Li2AgBi [Pm-3m] was studied in PBE (remark: doubtful: it includes the strain energy of another functional's geometry), where its energy relative to the Fm-3m order equals 60.30 meV/atom.
Cs2AuAsI6 [P4/mmm] (P4/mmm order with 33% unlike pairs) was studied in PW91 (remark: doubtful: it includes the strain energy of another functional's geometry), where its energy relative to the Fm-3m order equals 11.45 meV/atom.